Relaxed structures from a DFT study of the reaction O-Ta(NMe2)4* + H2S → O-Ta(NMe2)3(SH)* + HNMe2 (co-reactant's ligand exchange; following O-H* + Ta(NMe2)5 → O-Ta(NMe2)4* + HNMe2; the grafted Ta is bonded to one O of the surface) on α-cristobalite SiO2(101) with 4.9 single silanols per nm²

They can include metastable forms, forms that only their symmetry keeps from distorting, and reference structures, such as a clean host or a free molecule. Many lattices were held, and may come from another functional. Learned potentials proposed many of the starting structures, and made any amorphous part.

A slab (8 C, 41 H, 4 N, 64 O, 1 S, 32 Si and 1 Ta atoms), relaxed in r2SCAN+rVV10 with the first 40 atoms held:
151
Lattice="12.8567 0 0 -2.0524 12.6918 0 0 0 27.5" pbc="T T F"
H 7.08 2.814 6
H 3.353 5.987 6
H -0.375 9.16 6
H 8.755 12.333 6
H 1.73 0.184 6.474
H 10.859 3.357 6.474
H 7.132 6.53 6.474
H 3.405 9.703 6.474
O 5.86 1.102 7.332
O 2.133 4.275 7.332
O 11.262 7.448 7.332
O 7.535 10.621 7.332
Si 6.589 2.542 7.355
Si 2.862 5.715 7.355
Si -0.866 8.888 7.355
Si 8.264 12.061 7.355
Si 2.254 0.294 7.843
O 9.266 0.518 7.774
Si 11.383 3.467 7.843
O 5.539 3.691 7.774
Si 7.656 6.64 7.843
O 1.812 6.864 7.774
Si 3.929 9.813 7.843
O 10.942 10.037 7.774
O 0 2.816 7.898
O 9.129 5.989 7.898
O 5.402 9.162 7.898
O 1.675 12.335 7.898
Si 5.232 0.017 8.345
O 2.383 1.84 8.29
Si 1.505 3.19 8.345
O 11.512 5.013 8.29
Si 10.634 6.363 8.345
O 7.785 8.186 8.29
Si 6.907 9.536 8.345
O 4.058 11.358 8.29
O 7.806 2.577 8.414
O 4.078 5.75 8.414
O 0.351 8.923 8.414
O 9.48 12.096 8.414
Si 9.101 1.72 8.846
O 10.409 2.67 8.867
Si 5.379 4.888 8.851
O 6.679 5.85 8.866
Si 1.652 8.069 8.864
O 2.958 9.019 8.866
Si 10.778 11.241 8.851
O -0.773 12.192 8.869
O 5.276 0.646 9.823
O 1.542 3.82 9.829
O 10.696 7.002 9.821
O 6.888 10.17 9.835
O 8.859 1.148 10.332
O 5.203 4.269 10.334
O 1.465 7.551 10.389
O 10.559 10.682 10.354
O 9.204 5.342 11.204
Si 10.008 6.749 11.249
Si 4.621 0.405 11.271
O 0.075 2.181 11.267
Si 0.893 3.579 11.282
O 5.455 8.539 11.308
Si 6.249 9.953 11.305
O 1.793 11.672 11.274
O 3.572 1.606 11.55
O -0.113 4.803 11.601
O 9 7.971 11.552
O 5.266 11.165 11.7
Si 9.39 1.354 11.843
Si 5.676 4.495 11.867
Si 1.925 7.737 11.937
Si 11.058 10.882 11.879
O 10.852 0.688 11.985
O 7.159 3.91 12.141
O -0.322 10.275 12.077
O 9.561 2.924 12.214
O 5.772 6.071 12.187
O 3.391 7.111 12.178
Si 8.711 4.291 12.341
O -1.696 12.439 12.312
O 5.773 0.467 12.395
Si 12.362 1.125 12.353
O 2.055 3.581 12.405
O 11.143 6.751 12.402
Si 4.952 7.445 12.397
O 2.023 9.288 12.397
O 7.454 9.936 12.39
Si 1.205 10.683 12.421
Si 3.373 2.694 12.737
Si 8.766 9.063 12.723
O 8.364 0.631 12.848
O 4.636 3.712 12.828
Si -0.377 5.905 12.757
O 10.03 10.075 12.85
Si 5.037 12.31 12.842
O 0.867 6.931 12.868
O 12.481 1.856 13.802
O 8.96 4.978 13.807
O 1.264 11.464 13.848
O 5.209 7.985 13.907
H 3.177 0.946 14.08
O 3.164 1.913 14.142
H 9.879 4.947 14.116
O 8.468 8.285 14.125
O -0.727 5.149 14.161
H 8.78 7.372 14.191
H 6.133 8.051 14.186
H -0.37 4.258 14.273
O 4.812 11.702 14.292
H 1.977 11.338 14.546
H 12.608 1.251 14.556
H 7.774 2.721 14.862
H 6.364 10.115 14.88
H 10.273 11.211 14.967
H -0.757 11.853 15.028
H 3.83 9.461 15.067
H 7.862 10.993 15.203
H 5.316 2.876 15.256
H 2.093 9.193 15.268
H 8.683 1.412 15.633
C 7.014 10.469 15.676
C 7.858 2.115 15.773
C 2.994 9.596 15.754
S -1.862 11.996 15.787
N 6.612 1.41 16.031
N 2.812 11.013 16.088
C 5.487 2.312 16.179
H 7.424 9.607 16.218
Ta 4.513 12.158 16.233
H 4.57 1.762 16.403
H 0.754 10.796 16.46
H 8.104 2.792 16.605
N 6.297 11.346 16.585
H 3.174 8.989 16.653
H 5.667 3.031 16.992
C 1.652 11.189 16.953
H 1.485 12.246 17.175
H 8.079 12.156 17.366
C 7.15 11.677 17.715
H 1.759 10.651 17.905
N 4.211 12.364 18.227
H 7.445 10.772 18.267
H 4.007 10.273 18.434
H 6.654 12.362 18.401
H 6.554 1.735 18.497
C 6.354 0.838 19.081
C 4.093 11.172 19.05
H 5.425 0.99 19.653
H 4.981 11.051 19.691
H 3.219 11.222 19.716
H 7.162 0.726 19.822

A slab (8 C, 39 H, 4 N, 64 O, 32 Si and 1 Ta atoms), relaxed in r2SCAN+rVV10 with the first 40 atoms held:
148
Lattice="12.8567 0 0 -2.0524 12.6918 0 0 0 27.5" pbc="T T F"
H 7.08 2.814 6
H 3.353 5.987 6
H -0.375 9.16 6
H 8.755 12.333 6
H 1.73 0.184 6.474
H 10.859 3.357 6.474
H 7.132 6.53 6.474
H 3.405 9.703 6.474
O 5.86 1.102 7.332
O 2.133 4.275 7.332
O 11.262 7.448 7.332
O 7.535 10.621 7.332
Si 6.589 2.542 7.355
Si 2.862 5.715 7.355
Si -0.866 8.888 7.355
Si 8.264 12.061 7.355
Si 2.254 0.294 7.843
O 9.266 0.518 7.774
Si 11.383 3.467 7.843
O 5.539 3.691 7.774
Si 7.656 6.64 7.843
O 1.812 6.864 7.774
Si 3.929 9.813 7.843
O 10.942 10.037 7.774
O 0 2.816 7.898
O 9.129 5.989 7.898
O 5.402 9.162 7.898
O 1.675 12.335 7.898
Si 5.232 0.017 8.345
O 2.383 1.84 8.29
Si 1.505 3.19 8.345
O 11.512 5.013 8.29
Si 10.634 6.363 8.345
O 7.785 8.186 8.29
Si 6.907 9.536 8.345
O 4.058 11.358 8.29
O 7.806 2.577 8.414
O 4.078 5.75 8.414
O 0.351 8.923 8.414
O 9.48 12.096 8.414
Si 10.779 11.239 8.849
Si 9.105 1.72 8.853
O 10.408 2.676 8.866
Si 5.373 4.888 8.851
O 6.679 5.842 8.869
Si 1.653 8.069 8.856
O 2.959 9.019 8.865
O -0.774 12.192 8.868
O 5.308 0.665 9.813
O 1.514 3.832 9.826
O 10.682 6.978 9.834
O 6.899 10.156 9.842
O 5.134 4.282 10.331
O 10.56 10.66 10.342
O 8.915 1.156 10.353
O 1.47 7.539 10.372
Si 4.64 0.372 11.245
O 1.818 11.639 11.166
O 0.093 2.164 11.268
Si 0.881 3.581 11.286
O 9.203 5.318 11.256
Si 10.027 6.713 11.278
O 5.547 8.451 11.309
Si 6.285 9.895 11.314
O 3.579 1.555 11.543
O 9.004 7.927 11.596
O -0.119 4.791 11.659
O 5.262 11.069 11.727
Si 9.404 1.338 11.885
Si 5.657 4.43 11.854
Si 1.962 7.736 11.905
Si -1.751 10.865 11.852
O 7.138 3.807 12
O -0.276 10.24 12.01
O 10.878 0.713 12.093
O 3.422 7.082 12.12
O -1.641 12.425 12.249
O 9.522 2.897 12.313
O 5.783 5.989 12.257
O 2.092 9.29 12.346
Si 1.248 10.67 12.339
O 5.777 0.397 12.386
Si 12.415 1.102 12.376
O 2.073 3.569 12.379
Si 8.651 4.255 12.353
O 11.166 6.717 12.42
Si 4.978 7.384 12.393
O 7.494 9.904 12.399
Si 3.355 2.646 12.717
Si 8.83 9.062 12.726
O 8.371 0.55 12.834
O 4.648 3.622 12.837
Si -0.325 5.925 12.805
O 10.091 10.066 12.839
Si 5.039 12.24 12.841
O 0.903 6.97 12.852
O 1.333 11.505 13.728
O 8.805 4.877 13.849
O 12.565 1.737 13.866
O 5.177 7.957 13.903
H 8.705 5.828 13.974
H 3.157 0.887 14.052
O 3.012 1.848 14.097
O 8.622 8.231 14.127
H 0.612 1.889 14.175
H 6.086 8.012 14.219
O -0.428 5.284 14.286
O 4.81 11.647 14.302
H 11.818 4.55 14.403
H 1.989 11.327 14.461
H 7.696 2.564 14.761
H 6.367 10.136 14.846
H 8.872 8.671 14.944
H 3.711 9.381 15.067
H 5.272 2.784 15.23
H 1.958 9.174 15.179
H 8.612 1.261 15.534
H 7.877 10.777 15.515
C 7.805 1.983 15.685
C 2.845 9.545 15.712
C 6.909 10.313 15.771
N 6.556 1.313 16.012
N 2.699 10.965 16.047
C 5.454 2.242 16.164
H 0.597 10.981 16.186
Ta 4.415 12.061 16.23
H 7.118 9.345 16.258
H 4.532 1.72 16.432
H 8.097 2.679 16.485
H 2.957 8.93 16.618
N 6.15 11.162 16.672
C 1.476 11.196 16.808
H 5.671 2.982 16.949
H 1.416 12.235 17.139
H 1.422 10.549 17.694
H 7.893 11.751 17.7
C 6.897 11.331 17.91
N 4.026 12.316 18.206
H 3.614 10.258 18.447
H 7.054 10.364 18.413
H 6.571 1.65 18.462
H 6.384 12.002 18.594
C 6.229 0.796 19.043
C 3.726 11.166 19.044
H 5.28 1.06 19.536
H 2.802 11.317 19.622
H 6.96 0.617 19.849
H 4.534 10.991 19.77

A slab (8 C, 39 H, 4 N, 64 O, 32 Si and 1 Ta atoms), relaxed in r2SCAN+rVV10 with the first 40 atoms held:
148
Lattice="12.8567 0 0 -2.0524 12.6918 0 0 0 27.5" pbc="T T F"
H 7.08 2.814 6
H 3.353 5.987 6
H -0.375 9.16 6
H 8.755 12.333 6
H 1.73 0.184 6.474
H 10.859 3.357 6.474
H 7.132 6.53 6.474
H 3.405 9.703 6.474
O 5.86 1.102 7.332
O 2.133 4.275 7.332
O 11.262 7.448 7.332
O 7.535 10.621 7.332
Si 6.589 2.542 7.355
Si 2.862 5.715 7.355
Si -0.866 8.888 7.355
Si 8.264 12.061 7.355
Si 2.254 0.294 7.843
O 9.266 0.518 7.774
Si 11.383 3.467 7.843
O 5.539 3.691 7.774
Si 7.656 6.64 7.843
O 1.812 6.864 7.774
Si 3.929 9.813 7.843
O 10.942 10.037 7.774
O 0 2.816 7.898
O 9.129 5.989 7.898
O 5.402 9.162 7.898
O 1.675 12.335 7.898
Si 5.232 0.017 8.345
O 2.383 1.84 8.29
Si 1.505 3.19 8.345
O 11.512 5.013 8.29
Si 10.634 6.363 8.345
O 7.785 8.186 8.29
Si 6.907 9.536 8.345
O 4.058 11.358 8.29
O 7.806 2.577 8.414
O 4.078 5.75 8.414
O 0.351 8.923 8.414
O 9.48 12.096 8.414
Si 9.107 1.72 8.852
O 10.408 2.678 8.865
Si 5.377 4.888 8.852
O 6.678 5.847 8.867
Si 1.652 8.069 8.862
O 2.958 9.017 8.865
Si 10.778 11.239 8.852
O -0.774 12.192 8.867
O 5.288 0.657 9.819
O 1.523 3.838 9.821
O 10.678 7.001 9.822
O 6.882 10.16 9.838
O 5.182 4.272 10.336
O 10.554 10.674 10.349
O 8.927 1.154 10.353
O 1.457 7.55 10.384
Si 4.601 0.396 11.249
O 0.044 2.18 11.229
O 9.133 5.377 11.203
Si 9.962 6.772 11.24
O 1.772 11.665 11.2
Si 0.84 3.592 11.254
O 5.44 8.545 11.333
Si 6.236 9.96 11.307
O 3.547 1.599 11.518
O 8.969 8.005 11.535
O -0.165 4.811 11.587
O 5.254 11.185 11.67
Si 9.377 1.397 11.889
Si 5.624 4.494 11.877
Si 1.897 7.751 11.935
Si 11.048 10.882 11.878
O -0.33 10.279 12.071
O 10.842 0.783 12.177
O 9.512 2.975 12.234
O 7.106 3.917 12.169
O 5.714 6.065 12.21
O 3.358 7.121 12.197
O -1.699 12.449 12.266
O 5.726 0.449 12.403
Si 12.395 1.145 12.38
O 2.001 3.589 12.383
Si 8.651 4.333 12.352
O 11.094 6.758 12.398
Si 4.918 7.455 12.418
O 2.007 9.302 12.385
O 7.433 9.964 12.4
Si 1.198 10.705 12.384
Si 3.307 2.681 12.696
Si -0.421 5.92 12.741
Si 8.748 9.087 12.723
O 8.31 0.666 12.843
O 4.577 3.685 12.823
O 10.018 10.084 12.843
Si 5.012 12.309 12.83
O 0.824 6.945 12.851
O -0.198 1.841 13.836
O 8.897 5.036 13.811
O 1.313 11.549 13.764
O 5.169 7.991 13.93
H 3.135 0.909 14.029
H 0.727 1.813 14.13
O 2.95 1.866 14.066
H 9.817 5.011 14.119
O -0.762 5.167 14.15
O 8.44 8.287 14.111
H 8.725 7.365 14.156
H 6.092 8.098 14.199
H -0.428 4.267 14.256
O 4.81 11.66 14.268
H 1.989 11.393 14.496
H 8.088 2.62 14.906
H 5.592 2.796 14.885
H 6.373 10.141 14.867
H 3.729 9.458 15.088
H 1.977 9.264 15.229
H 7.915 10.729 15.511
C 2.874 9.646 15.739
C 8.018 2.058 15.846
C 6.929 10.324 15.782
H 8.841 1.339 15.874
N 6.738 1.38 15.941
C 5.609 2.284 15.854
H 4.664 1.743 15.959
N 2.738 11.079 16.026
Ta 4.498 12.145 16.203
H 7.104 9.37 16.299
H 0.645 11.065 16.267
H 5.651 3.05 16.643
N 6.211 11.249 16.648
H 8.145 2.773 16.674
H 2.994 9.059 16.662
C 1.548 11.329 16.834
H 1.482 12.385 17.108
H 7.984 11.843 17.612
H 1.545 10.733 17.756
C 6.982 11.464 17.864
N 4.105 12.452 18.169
H 6.477 1.828 18.347
H 7.124 10.523 18.414
H 3.794 10.385 18.466
H 6.498 12.187 18.518
C 6.24 0.965 18.967
C 3.857 11.314 19.038
H 5.293 1.16 19.495
H 2.923 11.434 19.607
H 7.018 0.876 19.743
H 4.67 11.2 19.772

A slab (6 C, 34 H, 3 N, 64 O, 1 S, 32 Si and 1 Ta atoms), relaxed in r2SCAN+rVV10 with the first 40 atoms held:
141
Lattice="12.8567 0 0 -2.0524 12.6918 0 0 0 27.5" pbc="T T F"
H 7.08 2.814 6
H 3.353 5.987 6
H -0.375 9.16 6
H 8.755 12.333 6
H 1.73 0.184 6.474
H 10.859 3.357 6.474
H 7.132 6.53 6.474
H 3.405 9.703 6.474
O 5.86 1.102 7.332
O 2.133 4.275 7.332
O 11.262 7.448 7.332
O 7.535 10.621 7.332
Si 6.589 2.542 7.355
Si 2.862 5.715 7.355
Si -0.866 8.888 7.355
Si 8.264 12.061 7.355
Si 2.254 0.294 7.843
O 9.266 0.518 7.774
Si 11.383 3.467 7.843
O 5.539 3.691 7.774
Si 7.656 6.64 7.843
O 1.812 6.864 7.774
Si 3.929 9.813 7.843
O 10.942 10.037 7.774
O 0 2.816 7.898
O 9.129 5.989 7.898
O 5.402 9.162 7.898
O 1.675 12.335 7.898
Si 5.232 0.017 8.345
O 2.383 1.84 8.29
Si 1.505 3.19 8.345
O 11.512 5.013 8.29
Si 10.634 6.363 8.345
O 7.785 8.186 8.29
Si 6.907 9.536 8.345
O 4.058 11.358 8.29
O 7.806 2.577 8.414
O 4.078 5.75 8.414
O 0.351 8.923 8.414
O 9.48 12.096 8.414
Si 9.107 1.721 8.848
O 10.408 2.678 8.865
Si 5.377 4.889 8.854
O 6.679 5.847 8.867
Si 1.652 8.069 8.863
O 2.959 9.017 8.864
Si 10.778 11.239 8.852
O -0.775 12.192 8.867
O 5.276 0.666 9.815
O 1.528 3.828 9.827
O 10.648 6.998 9.828
O 6.906 10.163 9.832
O 8.928 1.142 10.344
O 5.186 4.284 10.343
O 10.549 10.672 10.347
O 1.462 7.553 10.387
Si 4.577 0.395 11.237
O 0.032 2.189 11.237
O 9.137 5.378 11.248
O 1.757 11.663 11.184
Si 0.847 3.59 11.264
Si 9.96 6.775 11.265
O 5.474 8.521 11.31
Si 6.247 9.944 11.286
O 3.536 1.598 11.529
O -0.145 4.82 11.593
O 8.968 8.004 11.594
O 5.234 11.16 11.607
Si 9.385 1.382 11.878
Si 5.629 4.495 11.888
Si 1.908 7.764 11.937
Si 11.055 10.885 11.871
O -0.332 10.266 12.061
O 10.845 0.762 12.169
O 9.51 2.955 12.228
O 7.107 3.907 12.175
O 5.719 6.062 12.242
O 3.373 7.138 12.191
O -1.682 12.454 12.246
O 5.726 0.443 12.377
Si 12.396 1.137 12.377
O 1.998 3.568 12.404
Si 8.653 4.314 12.379
O 11.113 6.769 12.401
Si 4.934 7.462 12.423
O 2.012 9.316 12.38
O 7.427 9.994 12.394
Si 1.191 10.715 12.388
Si 3.316 2.676 12.717
Si -0.403 5.929 12.747
Si 8.74 9.121 12.748
Si 5.01 12.291 12.743
O 8.309 0.631 12.817
O 4.581 3.685 12.827
O 10.016 10.112 12.847
O 0.843 6.952 12.856
O 1.313 11.573 13.747
O -0.215 1.814 13.845
O 8.894 4.972 13.854
O 5.175 8.047 13.914
H 3.18 0.905 14.061
O 3.015 1.867 14.102
H 0.699 1.765 14.165
H 9.815 4.965 14.157
O -0.747 5.18 14.156
H 6.09 8.202 14.19
O 8.389 8.4 14.167
O 4.785 11.598 14.18
H -0.389 4.293 14.28
H 8.751 7.52 14.324
H 6.429 1.952 14.594
H 1.948 11.372 14.555
H 7.132 11.158 14.817
H 3.513 9.313 15.047
H 8.242 12.521 15.055
H 1.756 9.216 15.302
H 5.103 2.821 15.373
C 6.044 2.296 15.559
C 7.509 11.868 15.552
C 2.703 9.585 15.726
N 2.651 11.036 15.917
H 6.774 3.003 15.976
Ta 4.482 12.125 16.006
N 6.426 12.662 16.113
H 8.038 11.305 16.335
H 0.609 10.932 16.45
N 5.837 1.18 16.477
H 9.756 1.569 16.595
H 2.86 9.053 16.676
C 1.547 11.374 16.814
H 1.409 12.457 16.864
C 9.007 0.922 17.074
H 8.213 1.548 17.484
H 4.269 2.031 17.592
C 5.263 1.592 17.746
H 1.712 10.996 17.836
H 9.502 0.409 17.914
S 5.054 10.823 17.918
H 5.898 2.351 18.224
H 3.911 10.152 18.158
H 5.172 0.742 18.425

A slab (6 C, 34 H, 3 N, 64 O, 1 S, 32 Si and 1 Ta atoms), relaxed in r2SCAN+rVV10 with the first 40 atoms held:
141
Lattice="12.8567 0 0 -2.0524 12.6918 0 0 0 27.5" pbc="T T F"
H 7.08 2.814 6
H 3.353 5.987 6
H -0.375 9.16 6
H 8.755 12.333 6
H 1.73 0.184 6.474
H 10.859 3.357 6.474
H 7.132 6.53 6.474
H 3.405 9.703 6.474
O 5.86 1.102 7.332
O 2.133 4.275 7.332
O 11.262 7.448 7.332
O 7.535 10.621 7.332
Si 6.589 2.542 7.355
Si 2.862 5.715 7.355
Si -0.866 8.888 7.355
Si 8.264 12.061 7.355
Si 2.254 0.294 7.843
O 9.266 0.518 7.774
Si 11.383 3.467 7.843
O 5.539 3.691 7.774
Si 7.656 6.64 7.843
O 1.812 6.864 7.774
Si 3.929 9.813 7.843
O 10.942 10.037 7.774
O 0 2.816 7.898
O 9.129 5.989 7.898
O 5.402 9.162 7.898
O 1.675 12.335 7.898
Si 5.232 0.017 8.345
O 2.383 1.84 8.29
Si 1.505 3.19 8.345
O 11.512 5.013 8.29
Si 10.634 6.363 8.345
O 7.785 8.186 8.29
Si 6.907 9.536 8.345
O 4.058 11.358 8.29
O 7.806 2.577 8.414
O 4.078 5.75 8.414
O 0.351 8.923 8.414
O 9.48 12.096 8.414
Si 9.107 1.721 8.849
O 10.408 2.678 8.865
Si 5.377 4.889 8.855
O 6.679 5.847 8.867
Si 1.652 8.069 8.864
O 2.959 9.017 8.864
Si 10.778 11.239 8.852
O -0.775 12.193 8.866
O 5.275 0.667 9.814
O 1.527 3.828 9.827
O 10.648 6.999 9.828
O 6.908 10.162 9.832
O 8.927 1.143 10.345
O 5.188 4.285 10.344
O 10.551 10.671 10.347
O 1.462 7.552 10.386
Si 4.576 0.397 11.236
O 0.031 2.191 11.242
O 9.139 5.377 11.248
O 1.756 11.666 11.186
Si 0.848 3.591 11.266
Si 9.96 6.776 11.264
O 5.473 8.522 11.31
Si 6.247 9.944 11.286
O 3.535 1.601 11.528
O -0.145 4.822 11.594
O 8.967 8.004 11.595
O 5.234 11.163 11.6
Si 9.385 1.382 11.879
Si 5.63 4.496 11.889
Si 1.909 7.763 11.936
Si 11.056 10.885 11.872
O -0.331 10.267 12.063
O 10.845 0.761 12.168
O 9.51 2.954 12.231
O 7.108 3.908 12.176
O 5.72 6.062 12.244
O 3.373 7.136 12.189
O -1.681 12.455 12.245
O 5.727 0.448 12.373
Si 12.396 1.137 12.379
O 1.999 3.57 12.405
Si 8.654 4.315 12.38
O 11.114 6.772 12.4
Si 4.933 7.462 12.423
O 2.014 9.316 12.377
O 7.426 9.994 12.395
Si 1.192 10.714 12.389
Si 3.316 2.677 12.717
Si -0.403 5.932 12.747
Si 8.74 9.122 12.748
Si 5.009 12.292 12.737
O 8.31 0.629 12.818
O 4.582 3.685 12.829
O 10.015 10.113 12.847
O 0.843 6.954 12.857
O 1.319 11.57 13.749
O -0.219 1.81 13.849
O 8.897 4.976 13.854
O 5.172 8.048 13.914
H 3.182 0.905 14.062
O 3.015 1.867 14.101
H 0.694 1.763 14.17
H 9.819 4.968 14.156
O -0.751 5.184 14.156
H 6.086 8.201 14.192
O 8.393 8.4 14.168
O 4.775 11.592 14.169
H -0.387 4.3 14.285
H 8.747 7.516 14.318
H 6.412 1.946 14.598
H 1.947 11.361 14.558
H 7.111 11.122 14.837
H 3.49 9.283 15.069
H 8.253 12.457 15.094
H 1.732 9.208 15.313
H 5.084 2.805 15.385
C 6.03 2.286 15.566
C 7.486 11.833 15.575
C 2.679 9.564 15.744
N 2.641 11.019 15.931
H 6.757 2.998 15.98
Ta 4.469 12.112 15.996
N 6.41 12.66 16.097
H 0.594 10.943 16.446
H 7.979 11.263 16.379
N 5.834 1.167 16.483
H 9.792 1.519 16.591
H 2.828 9.04 16.698
C 1.534 11.37 16.822
H 1.411 12.454 16.872
C 8.991 0.922 17.05
H 8.212 1.597 17.408
H 4.273 2.02 17.608
C 5.266 1.576 17.757
H 1.69 10.986 17.841
H 9.43 0.416 17.928
S 4.826 10.695 17.886
H 5.906 2.331 18.233
H 6.068 11.057 18.254
H 5.175 0.724 18.432

A slab (6 C, 34 H, 3 N, 64 O, 1 S, 32 Si and 1 Ta atoms), relaxed in r2SCAN+rVV10 with the first 40 atoms held:
141
Lattice="12.8567 0 0 -2.0524 12.6918 0 0 0 27.5" pbc="T T F"
H 7.08 2.814 6
H 3.353 5.987 6
H -0.375 9.16 6
H 8.755 12.333 6
H 1.73 0.184 6.474
H 10.859 3.357 6.474
H 7.132 6.53 6.474
H 3.405 9.703 6.474
O 5.86 1.102 7.332
O 2.133 4.275 7.332
O 11.262 7.448 7.332
O 7.535 10.621 7.332
Si 6.589 2.542 7.355
Si 2.862 5.715 7.355
Si -0.866 8.888 7.355
Si 8.264 12.061 7.355
Si 2.254 0.294 7.843
O 9.266 0.518 7.774
Si 11.383 3.467 7.843
O 5.539 3.691 7.774
Si 7.656 6.64 7.843
O 1.812 6.864 7.774
Si 3.929 9.813 7.843
O 10.942 10.037 7.774
O 0 2.816 7.898
O 9.129 5.989 7.898
O 5.402 9.162 7.898
O 1.675 12.335 7.898
Si 5.232 0.017 8.345
O 2.383 1.84 8.29
Si 1.505 3.19 8.345
O 11.512 5.013 8.29
Si 10.634 6.363 8.345
O 7.785 8.186 8.29
Si 6.907 9.536 8.345
O 4.058 11.358 8.29
O 7.806 2.577 8.414
O 4.078 5.75 8.414
O 0.351 8.923 8.414
O 9.48 12.096 8.414
Si 9.106 1.72 8.85
O 10.408 2.677 8.865
Si 5.377 4.888 8.853
O 6.679 5.847 8.867
Si 1.653 8.068 8.86
O 2.957 9.02 8.866
Si 10.777 11.239 8.85
O -0.773 12.191 8.867
O 5.273 0.666 9.814
O 1.538 3.832 9.825
O 10.658 6.997 9.828
O 6.891 10.175 9.831
O 8.922 1.139 10.344
O 5.187 4.278 10.339
O 10.548 10.672 10.345
O 1.472 7.53 10.377
O 0.082 2.162 11.229
O 9.183 5.345 11.245
O 1.778 11.671 11.216
Si 4.605 0.404 11.251
Si 0.871 3.577 11.266
Si 9.982 6.756 11.267
O 5.49 8.514 11.298
Si 6.249 9.948 11.295
O 3.553 1.598 11.551
O -0.141 4.79 11.604
O 8.974 7.97 11.602
O 5.224 11.136 11.666
Si 9.402 1.352 11.875
Si 5.656 4.488 11.875
Si 1.934 7.728 11.921
Si 11.063 10.868 11.867
O -0.318 10.246 12.031
O 10.875 0.743 12.122
O 7.133 3.89 12.14
O 9.527 2.922 12.247
O 5.761 6.056 12.22
O 3.402 7.114 12.178
O -1.66 12.431 12.265
O 5.758 0.466 12.373
Si 12.419 1.12 12.366
O 2.026 3.579 12.402
Si 8.677 4.288 12.372
O 11.141 6.761 12.398
Si 4.965 7.447 12.405
O 2.033 9.285 12.354
O 7.446 9.981 12.387
Si 1.203 10.674 12.363
Si 3.344 2.692 12.725
Si 8.751 9.099 12.745
O 8.356 0.58 12.825
O 4.614 3.692 12.832
Si -0.385 5.909 12.75
O 10.036 10.078 12.84
Si 5.012 12.285 12.802
O 0.873 6.923 12.851
O -0.213 1.815 13.829
O 8.896 4.955 13.847
O 1.305 11.473 13.775
O 5.206 8.022 13.901
H 3.257 0.96 14.121
O 3.036 1.906 14.123
H 0.691 1.761 14.17
H 9.81 4.941 14.168
O -0.725 5.174 14.167
H 6.115 8.19 14.187
O 8.395 8.386 14.166
O 4.748 11.672 14.249
H -0.391 4.276 14.282
H 8.747 7.503 14.327
H 1.926 11.198 14.493
H 6.545 2.43 14.664
H 3.656 9.11 15.005
H 7.912 1.383 15.1
H 1.89 8.956 15.077
H 6.917 10.72 15.251
C 7.054 1.925 15.498
C 2.784 9.25 15.644
N 2.672 10.641 16.088
N 6.139 1.026 16.192
H 4.453 2.289 16.179
H 7.426 2.696 16.186
Ta 4.321 11.776 16.189
H 0.579 10.605 16.315
H 2.868 8.568 16.502
S 6.515 10.843 16.528
C 5.088 1.748 16.889
C 1.477 10.847 16.898
H 1.4 11.884 17.225
H 4.465 1.06 17.464
H 5.522 2.476 17.588
H 1.485 10.204 17.788
N 4.286 11.725 18.208
H 3.63 9.722 18.33
H 7.174 0.94 18.52
C 4.059 10.501 18.961
C 6.973 0.019 19.067
H 5.003 10.113 19.372
H 5.876 12.333 19.459
H 3.38 10.683 19.806
H 6.331 0.249 19.93
